First-principles data

formula & space group & functional & remark & result & experimental value \\
\hline
Co7O12Sb2 & #5 & r2SCAN+U & - & magnetic moment 0.1 μB per atom & - \\
sodium barium mercury fluoride Na2BaHgF8 & #10 & r2SCAN shifted to the HSE06 gap & - & static index of refraction (electronic only) 1.95; ε_∞ 3.82; refractive index at 589 nm 2.00; long-wavelength birefringence 0.271; birefringence (λ = 589 nm) 0.576; direct absorption onset at α = 1 μm⁻¹ 1.20 eV & - \\
AlGeKSe3 & #11 & r2SCAN+rVV10 & - & average volume per atom 25 Å3/atom & - \\
BaMn2Ge2 & I4/mmm & DFT-r2SCAN & - & average Bader charge of Ba 1.23 e; average Bader charge of Mn 0.52 e; average Bader charge of Ge -1.14 e & - \\
bismuth tin telluride Bi2Sn3Te6 & #160 & r2SCAN+rVV10 & - & imaginary part of the interband dielectric function at 3 eV 15; imaginary part of the interband dielectric function at 5 eV 4.4 & - \\
K2TeS3 & P21/c & r2SCAN+rVV10 & - & centre of gravity of the occupied S 3p states with respect to the top of the valence band -1.21 eV & - \\
Co2O(CO3)2 & C2 & r2SCAN+U & - & mean Bader atomic volume of cobalt 9.9 Å3; mean Bader atomic volume of carbon 3.3 Å3; mean Bader atomic volume of oxygen 16.3 Å3 & - \\
calcium copper gold nitride Ca2CuAuN & #11 & DFT-r2SCAN & - & average volume per atom 20 Å3/atom & - \\
rubidium potassium thallium chloride Rb2KTlCl4 & #10 & r2SCAN+rVV10 & - & energy separation ΔE to the next valence band 0.99 eV & - \\
GaS3Sb & #14 & r2SCAN with spin–orbit coupling & - & VB spin splitting 0.00 meV; valence-band linear Rashba/Dresselhaus spin-splitting coefficient 0.00 eV Å; conduction band spin-splitting energy 0.00 meV; conduction band spin splitting parameter α_c 0.00 eV Å & - \\
C12H26Cl2N2O4Pd & P-1 & r2SCAN+rVV10 & - & electron effective mass m* 12.00 m0 & - \\
Mg-Pt-Ag compound Mg6PtAg5 & #65 & DFT-r2SCAN & - & dip position in the reflection spectrum 580 nm; reflectance at the dip 72 % & - \\
Ag3AsBr2F6 & #12 & DFT-r2SCAN & - & 4d orbital population per Ag atom (occupied states) 9.9; centre of gravity of the occupied Ag 4d states with respect to the top of the valence band -2.08 eV; 4s orbital population per As atom (occupied states) 0.6; centre of gravity of the occupied As 4s states with respect to the top of the valence band -11.71 eV; 4p orbital population per As atom (occupied states) 0.9; centre of gravity of the occupied As 4p states with respect to the top of the valence band -7.94 eV & - \\
rubidium sodium aluminum oxide Rb2NaAlO3 & #12 & DFT-r2SCAN & - & 4p orbital population per Rb atom (occupied states) 5.9; centre of gravity of the occupied Rb 4p states with respect to the top of the valence band -10.07 eV; 3p orbital population per Al atom (occupied states) 0.8; centre of gravity of the occupied Al 3p states with respect to the top of the valence band -2.40 eV; 2p orbital population per O atom (occupied states) 5.3; centre of gravity of the occupied O 2p states with respect to the top of the valence band -1.40 eV & - \\
cesium neptunium zirconium sulfide Cs3Np3ZrS8 & #166 & r2SCAN+rVV10 & - & Zr quadrupolar coupling constant C_Q (absolute value) 4.43 MHz; highest nuclear quadrupole resonance frequency of zirconium 1.33 MHz & - \\
Ag-Zn-Ga compound Ag3Zn2Ga6 & #166 & DFT-r2SCAN & - & electric field gradient (EFG) V_zz at zinc nuclei -3.78 ×10²¹ V/m²; asymmetry parameter η of the Zn EFG tensor 0.00; Zn quadrupolar coupling constant C_Q (absolute value) 11.1 MHz; highest nuclear quadrupole resonance frequency of zinc 3.34 MHz & - \\
GeP2Ru3Sc3 & #189 & DFT-r2SCAN & - & absorption cross section per unit volume of a small sphere in water from 400 to 700 nm 11 μm²/μm³; absorption cross section per unit volume of a small sphere in water from 700 to 1350 nm 5.2 μm²/μm³ & - \\
Ba6Co2ON6 & R-3 & DFT-HSE06 & - & computed bandgap E_g for a single spin orientation 2.05 eV & - \\
Rh-Cu-Sn compound RhCuSn4 & #141 & DFT-r2SCAN & - & unscreened free-carrier plasma energy ħω_p 5.15 eV; energy of the lowest plasmon mode 14.50 eV; plasmonic figure of merit −ε′/ε″ at 633 nm 0.29; α_s (opaque sample) 34 %; luminous transmittance T_lum for a 10 nm thin film 16 %; spectral width of the indefinite-permittivity range 0.00 eV & - \\
C3H4N2O2 & C2/c & r2SCAN+rVV10 & - & H–N nearest-neighbor distance 1.02 Å; C–H nearest-neighbor distance 1.09 Å; C–O nearest-neighbor distance 1.23 Å & - \\
Mg-Au-Sn compound Mg2Au2Sn & #127 & DFT-r2SCAN & metallic, and in good metals electrons carry most of the heat & K/G 3.31; P-wave velocity V_P 3.44 km/s; transverse elastic wave velocity v_t 1.60 km/s; average elastic wave velocity v_m 1.80 km/s; θ_Debye 199 K; minimum lattice thermal conductivity κ_min 0.51 W m-1 K-1 & - \\
NaCmPo2 & #166 & r2SCAN+rVV10 & - & computed band gap with SOC 0.74 eV & - \\
hexagonal barium titanium oxide & #194 & r2SCAN shifted to the HSE06 gap & - & refractive index perpendicular to the c axis at 589 nm 2.30; refractive index along the c axis at 589 nm 2.33 & refractive index 2.2 (hexagonal, mean index) \\
RbCaInBr6 & P-31c & r2SCAN+rVV10 & - & In–Br nearest-neighbor distance 2.69 Å; Ca–Br nearest-neighbor distance 2.88 Å; Rb–Br nearest-neighbor distance 3.36 Å & - \\
Sr-Zn-Sn compound Sr2ZnSn3 & #25 & DFT-r2SCAN & - & average volume per atom 30 Å3/atom & - \\
zirconium copper silicide Zr3Cu2Si4 & #12 & DFT-r2SCAN & - & Zr 4d PDOS at E_F (states/eV/Zr atom) 0.40; Cu 3d PDOS at E_F (states/eV/Cu atom) 0.058; Si 3p PDOS at E_F (states/eV/Si atom) 0.085 & - \\
Rb2KAmCl6 & R-3m & r2SCAN+rVV10 & - & 4p orbital population per Rb atom (occupied states) 6.0; centre of gravity of the occupied Rb 4p states with respect to the top of the valence band -10.52 eV; 3p orbital population per K atom (occupied states) 6.0; centre of gravity of the occupied K 3p states with respect to the top of the valence band -12.55 eV; 6d orbital population per Am atom (occupied states) 1.9; 5f orbital population per Am atom (occupied states) 6.3 & - \\
yttrium nickel germanide Y2Ni3Ge2 & #12 & DFT-r2SCAN & - & electric field gradient (EFG) V_zz at yttrium nuclei 5.59 ×10²¹ V/m²; asymmetry parameter η of the Y EFG tensor 0.15; electric field gradient (EFG) V_zz at germanium nuclei 4.88 ×10²¹ V/m²; asymmetry parameter η of the Ge EFG tensor 0.79; Ge quadrupolar coupling constant C_Q (absolute value) 23.1 MHz; highest nuclear quadrupole resonance frequency of germanium 3.65 MHz & - \\
Br3ClPu & #74 & r2SCAN+rVV10 & - & heat of formation -1.7 eV per atom & - \\
La-Pd-Ga-Al compound LaPd4Ga2Al & #166 & DFT-r2SCAN & - & 4s orbital population per Ga atom (occupied states) 1.1; occupied Ga 4s band centre relative to E_F -6.95 eV; 4p orbital population per Ga atom (occupied states) 2.2; occupied Ga 4p band centre relative to E_F -3.22 eV; 3p orbital population per Al atom (occupied states) 2.0; occupied Al 3p band centre relative to E_F -4.58 eV & - \\
lead cadmium indium bromide PbCdIn2Br6 & #99 & r2SCAN with spin–orbit coupling & - & VB spin splitting 23 meV; valence-band linear Rashba/Dresselhaus spin-splitting coefficient 0.25 eV Å; conduction band spin-splitting energy 180 meV; conduction band spin splitting parameter α_c 0.70 eV Å & - \\
praseodymium indate perovskite & - & DFT-r2SCAN & - & C44 61.9 GPa; C55 63.1 GPa; C66 83.1 GPa & - \\